Q: What does DFT-r2SCAN give for Ca2Ni3Ge2 [Pmma] (r2SCAN structure, axes b < c < a)?
A: The areal ballistic conductance for transport normal to the (111) plane is 0.443 ×10¹⁵ S/m².

Q: What does DFT-HSE06 give for CaPdCd [Pnma] (r2SCAN structure, axes b < a < c)?
A: The areal ballistic conductance for transport normal to the (001) plane is 0.492 ×10¹⁵ S/m², the areal ballistic conductance for transport normal to the (100) plane is 0.462 ×10¹⁵ S/m², the areal ballistic conductance for transport normal to the (010) plane is 0.489 ×10¹⁵ S/m², the areal ballistic conductance for transport normal to the (110) plane is 0.523 ×10¹⁵ S/m², the areal ballistic conductance for transport normal to the (101) plane is 0.468 ×10¹⁵ S/m² and the areal ballistic conductance for transport normal to the (011) plane is 0.512 ×10¹⁵ S/m².